HSE06 + one-dimensional multiphonon theory gives a tungsten substitutional on hafnium in hafnium(IV) oxide in No. 29 (spin magnetic moments of 0 and 1 μB in charge states +2 and +1, respectively) (remark: from an extrapolated curve; other routes probably dominate; such values missed their lab check badly, and real capture can be far faster) a direct multiphonon capture cross-section at 300 K (electron capture at charge +2) of 2.2e-24 cm², a direct multiphonon capture cross-section at 450 K (electron capture at charge +2) of 3.6e-23 cm², a direct multiphonon capture coefficient at 300 K (electron capture at charge +2) of 1.9e-17 cm³/s and an activation energy of the capture cross-section near 300 K (electron capture at charge +2) of 0.14 eV.